Calculated properties

When the reaction O-H* + Ru(EtCp)(dmpd) → O-Ru(dmpd)* + EtCpH (Ru(EtCp)(dmpd) = (2,4-dimethylpentadienyl)(ethylcyclopentadienyl)ruthenium) on amorphous Ta2O5 with 4.7 OH per nm² (1.27 nm² cell) is calculated with r2SCAN+rVV10 (remark: one patch of a glass that a learned potential made; the slab has a lower form), the length of the new Ru-O bond in the product is 1.98 Å.
We ran r2SCAN+rVV10 on the reaction OH* + BuPO3H2 → O2P(OH)Bu* + H2O (BuPO3H2 = butylphosphonic acid) on native-oxide model for ruthenium consisting of a disordered RuO<sub>2</sub> layer on Ru(0001) with 3.8 OH per square nanometre (1.57 nm² cell) (remark: one patch of a glass that a learned potential made; the path is probably at a poor site) and found that its length of the new Ru-O bond in the product is 2.01 Å.